Computed values

At the TASK level, an O vacancy with added Cl near the interface of amorphous HfO2 on amorphous InGaZnO4 (5.7 Å into the amorphous HfO2 from interface 1) (remark: one site in one model; a metastable level in HSE06; the defect moves or rebonds away from this site; includes a wider rearrangement of the stack; the same calculation in HSE06 missed its lab check) shows a +2/+1 CTL referenced to the VBM of amorphous InGaZnO4 of 0.36 eV.
At the TASK level, O-site C near the a-SiO2/a-InGaZnO4 interface (distance from interface 2 into the amorphous InGaZnO4: 2.5 Å) (remark: one site in one model; the glass itself may hold the carrier; includes a wider rearrangement of the stack; an unsure charge correction; its depth differs with its charge; the same calculation in HSE06 missed its lab check) shows a +4/-2 CTL referenced to the VBM of amorphous InGaZnO4 of 1.67 eV.